Simulation summary

Task: estimate the PBEsol ΔSCF on r2SCAN+rVV10 geometries result for a Cl atom (bonded to Si; Cl-Si 2.11 Å; one of 3 alike) of intact adsorbed SiCl4 on Si(100)-(2×1) with one NH2 and one H coadsorbed on each dimer in a non-alternating arrangement along the row (0.85 nm⁻² coverage) (remark: its lab check passed, but had no case like this).
Answer: Cl 2p3/2 BE (vs. E_vac of the adsorbate-free surface, one-point calibration to experiment) 203.60 eV

Q: What does r2SCAN with HSE06 band edges give for Pt on Ta's site in ferroelectric LiTaO3 (R3c)?
A: The ZPL position for electron capture by a center of charge 0 is 3.63 eV, the relaxation energy for electron capture in charge state 0 is 0.72 eV, the mean phonon energy Eph for capture of an electron by the 0 charge state is 82 meV, the lower limit on the Huang–Rhys factor for electron capture by a center of charge 0 is 8.8, the classical barrier height Eb for radiationless electron capture at defect charge 0 is 2.92 eV and the emission FWHM at room temperature for electron capture in charge state 0 is 0.60 eV.

Q: What does HSE06 give for P at the O position in monoclinic gallia (on the O site with 4 Ga neighbours at a mean 2.01 Å, and after taking an electron on the O site with 3 Ga neighbours at a mean 1.87 Å, net spin 0 μB at charge +7 and 1 μB at charge +6) (remark: it has rearranged away from the named sites; the same atoms are lower as another defect; one charge is never the lowest (negative U); an unsure charge correction; from an extrapolated curve; such values missed their lab check)?
A: The Franck–Condon shift dFC in charge state +6, from the geometry of charge state +7 is 2.43 eV.

Q: What does HISS give for near-interface C_O plus H in an a-Al2O3/a-InGaZnO4 stack (depth in a-InGaZnO4 = 2.8 Å, relative to interface 1) (remark: one site in one model; one charge is only metastable; the passivant doesn't stay bonded at the defect; includes a wider rearrangement of the stack; an unsure charge correction; its depth differs with its charge; the same calculation in HSE06 missed its lab check)?
A: The (+5/+4) charge transition level above the VBM of amorphous InGaZnO4 is 4.61 eV.

Task: estimate the RPBE result for Pd4 cluster on Pt(111) (most favorable adsorption geometry found, cluster unreacted with the surface) (remark: the same calculation in r2SCAN+rVV10 missed its lab check).
Answer: Eb = [n E_adatom/slab − E_cluster/slab − (n − 1) E_slab]/n 0.11 eV, energy to remove one atom from the cluster as an isolated adatom 0.17 eV, per-atom atomization energy of the supported cluster, to free atoms and the bare surface 2.79 eV and fragmentation energy into adsorbed clusters of 2 and 2 atoms 0.29 eV

Q: What does rev-vdW-DF2 give for the band of the rock of CH2 bonded to C and N (mixed with the rock of CH3 bonded to C; the lower in wavenumber of 2 such; 2 modes per cell) at the reacting site after the step O-SiMe3* + SiH2(NEt2)2 → O-SiH2(NEt2)* + SiMe3(NEt2) (earlier: SiMe3(NMe2) binds at O-H and loses NMe2 as HNMe2) on α-cristobalite SiO2(101) with 4.9 single silanols per nm² (1.6 nm² cell) (remark: such values missed their lab check in r2SCAN+rVV10; the product may have lower forms)?
A: The harmonic vibrational frequency (intensity-weighted average) is 766 cm-1.

Task: estimate the collision-limit rate theory on PBE0-D3(BJ)//ωB97X-D3(BJ) result for the gas-phase formation of Rh(OOH)(PF3)2 and HCl from RhCl(PF3)2 and H2O2 by protonolysis (remark: the same calculation in ωB97M-V missed its lab check on rates; no saddle was found, and the real rate may be far lower).
Answer: log10 of the upper-bound bimolecular rate constant in cm³/(molecule·s) at 100 °C (high-pressure limit) -14.9, log10 of the upper-bound bimolecular rate constant in cm³/(molecule·s) at 200 °C (high-pressure limit) -13.9, log10 of the upper-bound bimolecular rate constant in cm³/(molecule·s) at 300 °C (high-pressure limit) -13.3 and log10 of the upper-bound bimolecular rate constant in cm³/(molecule·s) at 400 °C (high-pressure limit) -12.8

Q: What does PBEsol give for the band of the skeletal bend at Hf bonded to five O (mixed with the Hf-O stretch of O bonded to C and two Hf; 2 modes per cell) at the reacting site after the step O-H* + Hf(OMe)4 → O-Hf(OMe)3* + MeOH on hydroxylated monoclinic HfO2(-111) slab carrying 2.3 bridging and 2.3 terminal OH groups per square nanometer (lateral cell size 1.3 nm²) (remark: not checked against measurements; the product may have lower forms; less sure, as it couples to atoms that were held)?
A: The IR intensity per cell with the field normal to the surface is 15 km/mol.